DFT results

At the PET-MAD-S 1.6 (machine-learned potential) level, MgPd$_5$Cu$_2$ [#139] shows an elastic constant C44 of 82.92 GPa, a Poisson's ratio (Hill average) of 0.357, a longitudinal speed of sound in a polycrystal of 4.485 km/s, a transverse speed of sound in a polycrystal of 2.117 km/s and an elastic Debye temperature of 292.8 K.